wurtzite AlN with Gd on 16.7% of the cation sites, (0001) film at 0% biaxial strain, one quasi-random Al40Gd8N48 cell
functional: r²SCAN+rVV10
crystallographic density: 4.521 g/cm^3
effective polar phonon frequency (⊥ c): 589 cm-1
effective frequency of polar phonons polarized along c: 519 cm-1

2×1-reconstructed Si(001) with all other surface sites terminated by Cl, reaction SiHCl(g) → SiHCl* (addition to dangling bonds; the Si atom bridges the two sites) at the two atoms of one dimer (bare Si and bare Si), lateral cell size 2.36 nm²
functional: rev-vdW-DF2//r²SCAN+rVV10
remark: not checked against measurements
E(product) − E(separated reactants): -2.99 eV

bare W(110) surface, reaction Ru(EtCp)2 → Ru(EtCp)* + EtCp* (Ru(EtCp)2 = bis(ethylcyclopentadienyl)ruthenium) at a full inhibitor layer of butanal (bound by butanal → C4H7O* + ½ H2; 4.0 per nm²), slab cell with a surface area of 1.48 nm²
functional: optB88-vdW//r²SCAN+rVV10
remark: not checked against measurements; from a constrained structure, not a true saddle; the inhibitors move aside, over an unknown barrier
energy of the transition state with respect to the separated reactants: 4.94 eV
activation energy Ea referenced to the adsorbed state: 5.82 eV
ΔE‡ shift of the TS level by the inhibitor (inhibited − uninhibited, best site on each): 7.70 eV

the reactant complex of the gas-phase oxidative addition RuCl2(CO)2 + HCl → RuHCl3(CO)2, singlet
functional: ωB97X-D3(BJ)
chlorine–hydrogen distance for the bond that the reaction cleaves: 1.31 Å
Mayer bond order (MBO) of the Cl–H bond cleaved during the reaction: 0.89
r(Ru–Cl) for the bond made in the reaction: 2.49 Å
Mayer bond order of the new Ru–Cl bond made by the reaction: 0.42
r(Ru–H) for the bond made in the reaction: 2.74 Å
Mayer bond order of the new Ru–H bond made by the reaction: 0.00

GeCl₄ + HI → GeCl₃I + HCl protolysis transition state in the gas phase, singlet-state reaction
functional: ωB97X-D3(BJ)
magnitude of ν_imag: 629 cm-1
Cl–I bond length (additional bond between the reactants): 3.22 Å
Cl–I Mayer BO (additional inter-reactant bond): 0.13
q_Hirshfeld (first reactant fragment): 0.00 e

In-Ga-Zn oxide (amorphous, 3:1:2 metal atomic ratio), In atom (bonded to 5 O at 2.07 to 2.28 Å), defect-free, melt-quenched sample 1
functional: LAK on r²SCAN geometries
remark: such values missed their lab check, which had only other elements; a learned potential made the glass
¹¹⁵In quadrupolar coupling constant C_Q: 94 MHz

the gas-phase reaction BiMe2(NMe2) → BiMe2 + NMe2
functional: a collision-limit estimate on ωB97M-V//PBE0-D3(BJ)
remark: not checked against measurements
log10 k∞ (s⁻¹), upper bound, 200 °C: -0.3
log10 k∞ (s⁻¹), upper bound, 300 °C: 3.0
log10 k∞ (s⁻¹), upper bound, 400 °C: 5.4

AbA/BcB/CaC/AbA/BcB-stacked 5L MoSe₂, registry given bottom first, anions in caps
functional: LDA
remark: not checked against measurements
VBM energy with the top-side vacuum level set to zero: -5.272 eV
CBM energy referenced to the top-surface vacuum level: -4.518 eV